Calculated properties

Compound & Symmetry & Case & Theory & Calculated bandgap energy [eV] \\
\hline
antifluorite dilithium sulfide & Fm-3m & +1.5% biaxial strain in the (110) plane & GW (G0W0@PBE) & 4.94 \\